DFT results

Within GGA-PBEsol, the (100) facet of Ba2CaS3 (space group No. 71) (8.6 Å thick film) is found to have a CBM depth below vacuum of 1.86 eV.

Within HSE, the (100) facet of Cs2CuBrCl6 (space group No. 139) (11.2 Å thick film) is found to have a CBM depth below vacuum of 5.86 eV.

The (11-20) surface of KNaTeBr6 (space group P312) (14.7 Å film) was studied in r²SCAN, where its CBM depth below vacuum equals 4.85 eV.

Within SG4, the (100) facet of tetragonal zircon bismuth vanadate (3.7 Å thick film) is found to have a CBM depth below vacuum of 3.91 eV.

Within HSE, the (100) surface of Cs2AgAuCl2Br4 (space group I4/mmm) (7.5 Å film) is found to have a CBM depth below vacuum of 4.77 eV.

Within SOGGA, the (010) facet of Cu2CdSiSe3Te (space group No. 8) (4.1 Å thick film) is found to have a CBM depth below vacuum of 3.97 eV.

Within HSE, the (100) facet of LaS2 (lanthanum disulfide) (space group No. 62) (12.1 Å thick film) is found to have a CBM depth below vacuum of 3.34 eV.

The (10-10) facet of MgCdZnS3 (space group No. 186) (3.4 Å thick film) was studied in HSE, where its CBM depth below vacuum equals 3.26 eV.

The (100) facet of ordered In0.8Ga0.2P0.8As0.2 (space group No. 44) (4.1 Å thick film) was studied in GGA-PBEsol, where its CBM depth below vacuum equals 4.01 eV.

The (010) surface of InAl2Sb3 (space group Cc) (20.0 Å film) was studied in r²SCAN, where its CBM depth below vacuum equals 3.93 eV.

Within r2SCAN+D4, the (010) surface of LuBiO4 (space group C2/c) (5.5 Å film) is found to have a CBM depth below vacuum of 5.81 eV.

A neutral Te-on-Se antisite in a sheet of Pt3TeS4Se (36-atom cell) was studied in GGA-PBEsol (remark: doubtful), where its CBM depth below vacuum equals 3.95 eV.

The (11-20) surface of CsAgSnCl6 (space group P312) (6.8 Å film) was studied in HSE, where its CBM depth below vacuum equals 4.52 eV.

Within MS0, the (010) facet of Al2Si2O7 (space group No. 14) (4.7 Å thick film) is found to have a CBM depth below vacuum of 3.03 eV.

The (11-20) facet of Sc2CS (space group No. 194) (3.4 Å thick film) was studied in HSE, where its CBM depth below vacuum equals 2.45 eV.

The (110) facet of NaLi2Sb (space group No. 225) (21.5 Å thick film) was studied in MS0, where its CBM depth below vacuum equals 2.58 eV.

The (010) facet of ordered MgGe0.5Si0.5O3 (space group No. 14) (7.6 Å thick film) was studied in GGA-PBEsol, where its CBM depth below vacuum equals 3.86 eV.

The (100) surface of InCrO3 (space group Pnma) (5.4 Å film) was studied in HSE (remark: not the ground state), where its CBM depth below vacuum equals 4.43 eV.

Within PBEsol+D3(BJ), the (010) facet of ordered Mg0.4Cd0.6S0.4Se0.6 (space group No. 8) (8.4 Å thick film) is found to have a CBM depth below vacuum of 4.05 eV.

Within HSE12s, the (010) surface of Bi3SbSe6 (space group P21/m) (8.2 Å film) is found to have a CBM depth below vacuum of 3.82 eV.

Within HSE, the (001) surface of Ti4SnTe8 (space group F-43m) (5.6 Å film) (remark: doubtful) is found to have a CBM depth below vacuum of 4.73 eV.

The (11-20) facet of ordered In0.5Al0.5P0.5Sb0.5 (space group No. 156) (6.3 Å thick film) was studied in GGA-PBEsol, where its CBM depth below vacuum equals 4.49 eV.

Within HSE12s, the (110) facet of NiPS (space group No. 29) (7.7 Å thick film) (remark: doubtful) is found to have a CBM depth below vacuum of 5.20 eV.

A sheet of Hf2SnS6 (space group No. 162) (3L) was studied in HSE06+D3, where its CBM depth below vacuum equals 5.63 eV.

The (001) facet of BaH4O2Br2 (space group No. 15) (15.2 Å thick film) was studied in DFT-LDA, where its CBM depth below vacuum equals 2.52 eV.

Within r2SCAN+rVV10, the (100) surface of AgNiO2 (space group C2/m) (15.6 Å film) is found to have a CBM depth below vacuum of 5.26 eV.

Within r2SCAN+rVV10, the (010) facet of Sr2Sc2O5 (space group No. 12) (8.2 Å thick film) is found to have a CBM depth below vacuum of 1.09 eV.

The (010) facet of CuHgInTe3 (space group No. 8) (4.4 Å thick film) was studied in HSE, where its CBM depth below vacuum equals 3.42 eV.

The (010) facet of Ta2SnO6 (space group No. 12) (5.8 Å thick film) was studied in HISS, where its CBM depth below vacuum equals 2.55 eV.

Within GGA-PBEsol, the (100) facet of BaMgAsF (space group No. 129) (8.7 Å thick film) is found to have a CBM depth below vacuum of 2.44 eV.

The (100) surface of MgLa2SiO6 (space group I4/m) (10.7 Å film) was studied in GGA-PBEsol, where its CBM depth below vacuum equals 2.50 eV.

The (110) facet of Bi2OSF2 (space group No. 26) (10.3 Å thick film) was studied in HSE, where its CBM depth below vacuum equals 3.86 eV.